Simulation summary

* (112)-oriented As2 Br2 Cd2 Si1 surface in I-42d, no. 122: r2SCAN+rVV10 (remark: may be polar) surface energy 0.5 J/m²
* Sr2Ir5Ga2 in R-3m, (11-26) surface: r2SCAN surface energy 1.6 J/m²
* (001)-oriented I2 Ta1 Te2 surface in C2/m, no. 12: r2SCAN+rVV10 surface energy 0.1 J/m²
* BiS2 in C2/m, (001) surface: r2SCAN+rVV10 surface energy 0.3 J/m²
* (112)-oriented Au1 Y2 surface in Pnma, no. 62: r2SCAN surface energy 1.2 J/m²
* (101)-oriented Ge20 Si11 Sn1 surface in I-42m, no. 121: r2SCAN (remark: may be polar) surface energy 1.3 J/m²
* (113)-oriented Ni7 Si1 surface in P4/mmm, no. 123: r2SCAN surface energy 2.2 J/m²
* (010)-oriented Mg3 Ni2 surface in Cmmm, no. 65, no spin: r2SCAN surface energy 0.9 J/m²